First-principles data

We ran vdW-DF2 on NO adsorbed on a bare TiN(100) slab (molecular adsorbate, areal density 0.86 nm⁻²) (remark: the same calculation in r2SCAN+rVV10 missed its lab check) and found that its energy of adsorption, negative when adsorption is favorable is -1.98 eV.
We ran rev-vdW-DF2 on HCl on the Si-terminated PtSi(011) surface (axes b < a < c) (remark: this method missed its lab check) and found that its Ead (negative = bound) is -0.24 eV.